DFT results

1. gaseous RhH(SiHCl2)(hfac)(CO), hfac: hexafluoroacetylacetonate: ωB97X-D3(BJ) permanent dipole moment 1.47 D
2. gaseous W(C11H19N2)2(NtBu)Cl2 (C11H19N2 has SMILES CC(C)(C)c1cc(C(C)(C)C)[n-]n1), from the crystal with space group P21/c, 4 formula units per primitive cell, hypothetical packing copied from the Mo analogue, an ordered model of a disordered crystal: rev-vdW-DF2 total dipole moment 5.58 D, ⟨W–Cl⟩ 2.401 angstrom, ⟨W–N⟩ 2.033 angstrom
3. gaseous Cr(C17H23)2 (C17H23 has SMILES CC(C)(C)c1c[c-](C(C)(C)C)c2ccccc12), from the crystal with space group P21/c, 4 formula units per primitive cell: rev-vdW-DF2 total dipole moment 0.14 D, ⟨Cr–C⟩ 2.196 angstrom
4. gaseous Pt(vtms)(CO)2, name: dicarbonyl(vinyltrimethylsilane)platinum: ωB97M-V without VV10//ωB97X-D3(BJ) total dipole moment 0.62 D